DFT results

Within r²SCAN, Te substituting for As (site 1 of 2) in In2Al2AsSb3 (Pm) (1 in 4) is found to have a lattice constant a of 8.953 Å, a lattice constant b of 4.456 Å, a lattice constant c of 12.50 Å, a mean distance from the doped site to its 4 nearest neighbours of 2.853 Å and a change in volume per atom of 2.490 %. Within GGA-PBEsol, a Pb atom occupying an Al lattice site in AlAs (Imm2) (-1.5% biaxial strain in the (110) plane, 1/16 doping) is found to have a lattice constant a of 3.957 Å, a lattice constant b of 4.131 Å, a lattice constant c of 5.596 Å, a mean distance from the doped site to its 4 nearest neighbours of 2.733 Å and a change in volume per atom of 1.773 %. Within GGA-PBEsol, Ti₂ZrPb₃O₉ (Pm) is found to have a lattice constant a of 5.784 Å, a lattice constant b of 3.968 Å and a lattice constant c of 8.936 Å. BiBa₄Sb (I4mm) was studied in GGA-PBE, where its lattice constant a equals 5.331 Å, its lattice constant c equals 19.17 Å, its density equals 5.363 g/cm³, its mean distance to the nearest neighbour equals 3.603 Å and its shortest distance between two atoms equals 3.560 Å. A Zn atom occupying an In lattice site in Heusler InCu₂Lu (site fraction 1/8) was studied in GGA-PBE, where its lattice constant a equals 6.541 Å, its mean distance from the doped site to its 8 nearest neighbours equals 2.738 Å and its change in volume per atom equals -0.983 %. Within r2SCAN+D3(BJ), a Sb atom occupying a Te lattice site in WNbSe₂Te₂ (P-6m2) (dopant: Sb, 12.5%) is found to have a lattice constant a of 3.398 Å, a lattice constant c of 14.02 Å, a mean distance from the doped site to its 3 nearest neighbours of 2.894 Å and a change in volume per atom of -1.089 %. A Br atom occupying a Se lattice site (site 1 of 6) in W₃NbS₂Se₆ (P3m1) (site fraction 1/18) was studied in r2SCAN+D3(BJ), where its lattice constant a equals 3.299 Å, its lattice constant c equals 25.46 Å, its mean distance from the doped site to its 3 nearest neighbours equals 2.634 Å and its change in volume per atom equals -0.760 %. Within GGA-PBEsol, MgZn3O4 (Pm) is found to have a lattice constant a of 5.186 Å, a lattice constant b of 3.251 Å and a lattice constant c of 5.601 Å.